First-principles data

crystal	symmetry	case	theory	surface energy [J/m^2]
In2Ga3As5	C2	(100) surface, 9.2 Å film	DFT-PBEsol	0.8